Task: estimate the r2SCAN meta-GGA result for monoclinic CaScAg6 (space group C2/m).
Answer: Sc 3d orbital occupancy per atom 1.9, EF-referenced center of mass of the occupied Sc 3d partial DOS -2.03 eV, Ag 4d orbital occupancy per atom 9.8 and EF-referenced center of mass of the occupied Ag 4d partial DOS -5.04 eV

Q: What does r2SCAN+rVV10 give for Na2SnGeCl6 (space group R3)?
A: The Cl 3p orbital occupancy per atom is 5.5 and the DOS-weighted average of E − E_VBM over occupied Cl 3p states is -2.31 eV.

Task: estimate the r2SCAN meta-GGA result for rhombohedral ordered AgIn0.5Ga0.5 (space group R3m).
Answer: Ga 4s orbital occupancy per atom 1.4, EF-referenced center of mass of the occupied Ga 4s partial DOS -5.94 eV, Ga 4p orbital occupancy per atom 2.2 and EF-referenced center of mass of the occupied Ga 4p partial DOS -3.59 eV

Task: estimate the r2SCAN+rVV10 result for orthorhombic Au2O(TeO3)2 (space group Pba2).
Answer: Au 5d orbital occupancy per atom 8.8, DOS-weighted average of E − E_VBM over occupied Au 5d states -3.78 eV, Te 5s orbital occupancy per atom 1.4, DOS-weighted average of E − E_VBM over occupied Te 5s states -8.66 eV, Te 5p orbital occupancy per atom 1.9 and DOS-weighted average of E − E_VBM over occupied Te 5p states -4.68 eV

Task: estimate the r2SCAN meta-GGA result for trigonal Ba7Nb4MoO20 (space group P3m1).
Answer: O 2p orbital occupancy per atom 5.0 and DOS-weighted average of E − E_VBM over occupied O 2p states -2.16 eV

Task: estimate the r2SCAN+rVV10 result for Rb2CdCl2F2 (space group I4/mmm).
Answer: Rb 4p orbital occupancy per atom 6.0, DOS-weighted average of E − E_VBM over occupied Rb 4p states -8.00 eV, Cd 4d orbital occupancy per atom 10, DOS-weighted average of E − E_VBM over occupied Cd 4d states -5.76 eV, Cl 3p orbital occupancy per atom 5.7 and DOS-weighted average of E − E_VBM over occupied Cl 3p states -0.66 eV

Q: What does r2SCAN+rVV10 give for Be2Br3Cl (space group Cm)?
A: The Br 4p orbital occupancy per atom is 5.2, the DOS-weighted average of E − E_VBM over occupied Br 4p states is -1.58 eV, the Cl 3p orbital occupancy per atom is 5.3 and the DOS-weighted average of E − E_VBM over occupied Cl 3p states is -2.60 eV.

Q: What does r2SCAN meta-GGA give for triclinic Zr2ON2 (space group P1)?
A: The Zr 4d orbital occupancy per atom is 1.9, the DOS-weighted average of E − E_VBM over occupied Zr 4d states is -3.13 eV, the O 2p orbital occupancy per atom is 4.9, the DOS-weighted average of E − E_VBM over occupied O 2p states is -3.91 eV, the N 2p orbital occupancy per atom is 4.2 and the DOS-weighted average of E − E_VBM over occupied N 2p states is -2.03 eV.

Q: What does r2SCAN+rVV10 give for trigonal (NH4)2SnF6 (space group P-3m1)?
A: The Sn 5p orbital occupancy per atom is 0.7, the DOS-weighted average of E − E_VBM over occupied Sn 5p states is -2.44 eV, the F 2p orbital occupancy per atom is 5.6 and the DOS-weighted average of E − E_VBM over occupied F 2p states is -0.93 eV.

Q: What does r2SCAN+U+rVV10 give for monoclinic TlSrMnCl5 (space group C2/c)?
A: The Tl 6s orbital occupancy per atom is 2.0, the DOS-weighted average of E − E_VBM over occupied Tl 6s states is -2.81 eV, the Tl 6p orbital occupancy per atom is 0.7, the Mn 3d orbital occupancy per atom is 5.2, the DOS-weighted average of E − E_VBM over occupied Mn 3d states is -2.40 eV and the Cl 3p orbital occupancy per atom is 5.7.

Task: estimate the r2SCAN meta-GGA result for orthorhombic Mg6Rh5Pd (space group Cmmm).
Answer: Rh 4d orbital occupancy per atom 8.9, EF-referenced center of mass of the occupied Rh 4d partial DOS -1.72 eV, Pd 4d orbital occupancy per atom 9.6 and EF-referenced center of mass of the occupied Pd 4d partial DOS -3.01 eV

Q: What does r2SCAN meta-GGA give for tetragonal Mg4ZnGa3 (space group P4/mmm)?
A: The Zn 3d orbital occupancy per atom is 10, the EF-referenced center of mass of the occupied Zn 3d partial DOS is -7.70 eV, the Ga 4s orbital occupancy per atom is 1.6, the EF-referenced center of mass of the occupied Ga 4s partial DOS is -6.10 eV, the Ga 4p orbital occupancy per atom is 3.0 and the EF-referenced center of mass of the occupied Ga 4p partial DOS is -3.01 eV.